DFT results

rubidium cesium niobium oxide Rb₂CsNbO₄ (No. 121) / SevenNet-0+D3(BJ) (machine-learned potential) / arithmetic mean of the Voigt and Reuss shear moduli 9.44 GPa / polycrystalline Young's modulus (Hill) 25.85 GPa / single-crystal elastic constant C11 51.66 GPa / single-crystal elastic constant C12 25.10 GPa / single-crystal elastic constant C13 28.66 GPa / single-crystal elastic constant C33 33.96 GPa